Calculated properties

formula & symmetry & system & theory & remark & result \\
\hline
CaSiN$_{2}$ & I$\bar{4}$2d & - & r2SCAN+U ΔSCF & - & Stokes shift of the Eu²⁺ emission 0.18 eV \\
double perovskite Ba$_{2}$YSbO$_{6}$ & - & - & TASK & - & computed TASK band gap indirectness (E$_{dir}$ − E$_{g}$) 0.04 eV \\
TlPb$_{2}$Cl$_{2}$F$_{5}$ & C2/m & - & r2SCAN+rVV10 & - & volume per atom 18 Å3/atom \\
Ti$_{6}$Ga$_{2}$C$_{5}$ & P$\bar{3}$m1 & - & two-component LDA & - & defect-free positron lifetime τ$_{bulk}$ 177 ps \\
YCuAs$_{2}$ & P4/nmm & - & DFT-r2SCAN & - & volumetric mass density 6.70 g/cc; formation energy with respect to competing phases -22 meV atom⁻¹; cohesive energy per atom 4.37 eV/atom; density of states at the Fermi energy 0.21 per eV per atom \\
B20 RuGe & - & - & DFT-r2SCAN & - & volumetric mass density 10.08 g/cc; formation energy with respect to competing phases 8 meV atom⁻¹; cohesive energy per atom 5.34 eV/atom \\
NbRuP & Pnma & (210) surface & RPBE & on (210), nearest to Nb and Ru & RPBE energy barrier for dissociative chemisorption of N$_{2}$(g) 1.24 eV; dissociation barrier of adsorbed N$_{2}$ (RPBE) 1.65 eV; RPBE transition-state energy for N$_{2}$ dissociation 1.24 eV \\
Sc$_{3}$SnN & Pm$\bar{3}$m & - & DFT-r2SCAN & - & net magnetic moment μ 0.0 μB/atom \\
WO$_{3}$ & P6$_{3}$cm & - & r2SCAN with spin-orbit coupling & - & r2SCAN overall share of conduction-band-edge spins along a single axis 50 %; r2SCAN VBM valley splitting 0.000 meV \\
Zn-doped InP (1.1×10¹⁵ cm⁻³) under +0.51% strain & - & - & effective-mass theory with HSE06 parameters and dopant level & the next with an even envelope & ΔE to the next level 24.5 meV \\
tetragonal Fe2TbSi2 & I4/mmm, #139 & (105) surface plane, non-spin-polarized & DFT-r2SCAN & - & surface energy 2.0 J/m^2 \\
LiZn2AlTe4 & Pnma & - & r2SCAN+rVV10 & - & volumetric mass density 4.84 g/cc; formation energy with respect to competing phases 53 meV atom⁻¹; cohesive energy per atom 2.97 eV/atom \\